Crystal & Case & Theory & Remark & Segregation energy at the most stable site, relative to a substitutional site in bulk Ru (negative = favorable segregation) [eV] \\
\hline
Ge at the (11-24)[1-100] symmetric tilt grain boundary in hcp Ru & one solute atom per 0.65 nm² & RPBE & the same calculation in r2SCAN missed its lab check & -0.98 \\